3C-CSi, temperature: 300 by r2SCAN → lattice thermal conductivity κL in the c direction at 300 K from the phonon BTE with the r2SCAN functional 491.71 W m-1 K-1 [measured: thermal conductivity 4.9 W/(cm K), or 490 W/(m K) (β)]
Dion–Jacobson layered perovskite Ba₂CsO₁₀Ta₃ by r2SCAN → electron band mass 0.45 m_0
HgI₂O₆ (#4) by r2SCAN → electronic dielectric constant 4.40
GeLi₂N₂ (#164) by r2SCAN → formation energy -0.32 eV atom⁻¹
tetragonal InSe₂Tl (#140), temperature: 600, doping: 19 by scattering in proportion to the density of states in r2SCAN with spin-orbit coupling → Seebeck coefficient at 600 K and an electron concentration of 10¹⁹ cm⁻³ (scattering rate proportional to the DOS) -245 uV/K, thermoelectric power for 10¹⁹ holes/cm³ at 600 K in the DOS scattering model 265 uV/K
AuGaS₂ (#166) by r2SCAN+rVV10 → K0 86 GPa
CuAl2-type CuIn₂ by anisotropic Eliashberg theory in PBEsol → Tc (aniso. Eliashberg) 0.6 K
B₂HfO₆Zn (#148), gap: G0W0 by the Bethe-Salpeter equation (on r2SCAN's bands) → BSE binding energy of the lowest singlet exciton 1.087 eV, E(first bright exciton) − E(S1) 0.000 meV, energy of the first non-dark singlet exciton relative to the lowest singlet 0.000 meV, total oscillator strength of the first bright excitonic transition 0.43 per nm³, oscillator strength f of the lowest-energy bright exciton, maximized over light polarization 1.3 per nm³, exciton singlet–triplet splitting 122.4 meV
RuY (#221) by linear response in PBEsol → EPC constant λ 0.27
Na₂O₄Te (#55) by r2SCAN → ρ 4.53 g cm⁻³, energy relative to competing phases 11 meV atom⁻¹, cohesive energy 3.80 eV atom⁻¹ [measured: Na2O4Te (orthorhombic, Pbcn): density 4.28 g/cm³ (measured density)]
C₂La₂S (#12) by r2SCAN → ρ 5.40 g cm⁻³, energy relative to competing phases -65 meV atom⁻¹, cohesive energy 6.44 eV atom⁻¹, density of states at the Fermi level 0.39 per eV per atom
FeP₆Pt (#12) by r2SCAN → ρ 5.87 g cm⁻³, energy relative to competing phases 6 meV atom⁻¹, cohesive energy 4.34 eV atom⁻¹
AlCo₃MnV (#156), transition: Curie by PBE linear response → θCW (linear response) 823 K, magnon bandwidth from linear-response theory 713 meV, spin-wave stiffness D from linear response 491 meV Å²
RbW4S8 (P-6m2) by r2SCAN+rVV10 → current spin polarisation (positive for majority spin) 0.0 %, √⟨v_F²⟩ 3.42 10⁵ m/s, minimum plasma frequency over all directions 0.66 eV, bulk resistivity times mean free path, ρ0λ 50.1 10⁻¹⁶ Ω m², ρλ figure of merit along the optimum axis 35.1 10⁻¹⁶ Ω m², resistivity–mean free path product along the least favorable axis 338.1 10⁻¹⁶ Ω m²
Cl₂Cr (#136) by r2SCAN+rVV10 → formation energy -1.44 eV atom⁻¹ [measured: Cl2Cr (orthorhombic, Pnnm): formation enthalpy -395.4 kJ/mol, or -1.366 eV/atom (298 K)]
CuLiPt₂ (#166) by r2SCAN → electrical resistivity of a square nanowire 8 nm wide at 300 K (r2SCAN) 7.8 μΩ·cm
K3SbS3 (R3m) by r2SCAN, averaged at 300 K → mean hole effective mass mh* 4.90 m_0
ILi (#129) by HSE06+D3 → calculated smallest valence-to-conduction band separation at the same k-point 4.88 eV, ρ 3.95 g cm⁻³, energy relative to competing phases 57 meV atom⁻¹ [measured: ILi (B1, Fm-3m): density 4.06 g/cm³; ILi (Fm-3m): band gap 5.9 eV]
Ag₂BaS₂ (#164) by r2SCAN → total magnetic moment per atom 0.00 μB/atom
SbTeY (#129) by PBEsol → electron-phonon resistivity at 300 K 25.6 μΩ·cm
CHf₄N₃ (#166), wavelength: 800, thickness: 10 by PBEsol, from the optical spectrum → plasma frequency ωp of the free electrons 7.37 eV
O₄SbTa (#14) by r2SCAN → static dielectric constant ε0 16.9
Na₄Se₄Ti (#62) by r2SCAN+rVV10 with independent particles and HSE06's gap, at 589 nm → birefringence Δn at 589 nm for a photon energy below the direct gap 0.054, refractive index n at 589 nm (below the direct band gap) 2.36
Li₂MoO₆Zr (#146) by HSE06 → formation energy -2.49 eV atom⁻¹